Computed values

crystal & system & theory & remark & result \\
\hline
SiO$_2$ on Si$_{0.75}$Ge$_{0.25}$(001) strained to the silicon lattice & Si dangling bond (backed by two Si and one Ge, a centre of the Pb family) near the interface, 0.9 Å into the Si0.75Ge0.25 from interface 1, total charge 0, reaction: Si-Cl + H2O → Si-OH + HCl & r2SCAN & one path at one site in one model; not checked against measurements & forward barrier height 0.67 eV; reverse activation energy 0.20 eV; reaction energy 0.48 eV \\
Si2N• dangling-bond center near the nitrided SiO$_2$/Si(001) interface & 1.9 Å into the amorphous SiO2 from interface 2, total charge -1, reaction: N-H + H in a bond of the channel → bare N + H2 & HISS & one path at one site in one model; the bonds that change differ from those named; not checked against measurements & forward barrier height 1.33 eV; reverse activation energy 0.21 eV; reaction energy 1.11 eV \\
Si2N• center near the Si$_4$O$_5$N$_2$/Si(001) interface & 4.6 Å into the amorphous Si4O5N2 from interface 2, total charge 0, reaction: N-H + H′2 → N-H′ + HH′ & HISS & one path at one site in one model; the reactants have a lower arrangement; not checked against measurements & forward barrier height 3.39 eV; reaction energy 0.00 eV \\
an O vacancy near the interface of amorphous HfO2 on amorphous InGaZn4O7 & 0.2 Å into the amorphous HfO2 from interface 1, total charge +1, reaction: H in the O vacancy → the vacancy + H on a nearby anion & r2SCAN & one path at one site in one model; a lower spin state wasn't relaxed; not checked against measurements & forward barrier height 2.06 eV \\